Computed values

PET-OMat-S (machine-learned potential) gives Sr2LuBiO6 (C2/m) a mean atomic volume of 15.0 Å³/atom.
BLYP predicts that GaAlBP3 (Imm2, no. 44) has a computed Eg (direct) of 1.024 eV.
LDA predicts that NbMo (Imm2) has a density of states within about 0.2 eV of the Fermi energy of 0.592 states/eV per atom.
vdW-DF-cx predicts that La6CuAuAl6Si4 (P-62m, no. 189) has a density of states within about 0.4 eV of the Fermi energy of 0.469 states/eV per atom.
PBEsol predicts that MnRhPd6 (Fmmm, no. 69) has a spin polarisation in the vicinity of the Fermi level of 17.62 % and a largest on-site spin moment of 3.756 μ_B.
PBEsol predicts that IrRh2Co2Pt3 (Fmmm) (on the lattice of IrRh2Co2Ni3) has a density of states within about 0.2 eV of the Fermi energy of 1.144 states/eV per atom, a spin polarisation in the vicinity of the Fermi level of -6.83 % and a largest on-site spin moment of 1.367 μ_B.
RPA@r2SCAN gives Sr2AgSb (Fm-3m) a ΔHf of -0.77 eV/atom.
Stillinger-Weber (force field) gives Cd6S5Se (R3m, no. 160) a compression modulus of 60 GPa.
AM05 gives K2CuC2O6 (Fdd2, no. 43) a net magnetization of 0.09 μB per atom.
r2SCAN predicts that Mg4Hf4Cu3AgAu4 (P-43m, no. 215) (on the lattice of Mg4Hf4Cu3AgZn4) (remark: doubtful) has a density of states within about 0.4 eV of the Fermi energy of 0.412 states/eV per atom.
SCAN gives LaTlS2 (Imma, no. 74) (remark: doubtful: it includes the strain energy of another functional's geometry) an energy relative to the ordered R-3m structure of 115.6 meV/atom.
LAK predicts that SrCa4Bi2O2 (Pmm2, no. 25) has a mean atomic volume of 25.9 Å³/atom.